Simulation summary

1. α-cristobalite SiO₂(101) with a single-silanol density of 4.9 nm⁻², band of the skeletal bend at Mo bonded to three N and O (mixed with the skeletal bend at N bonded to two C and Mo; 2 modes per cell) at the reacting site before the step O-Mo(NMe2)3* → O-MoH(NMe2)2* + MeN=CH2 (earlier: Mo(NMe2)4 binds at O-H and loses NMe2 as HNMe2), 1.6 nm² cell: DFT-PBEsol (remark: such values missed their lab check in r2SCAN+rVV10; less sure, as it couples to atoms that were held) harmonic freq. (intensity-weighted avg.) 341 cm⁻¹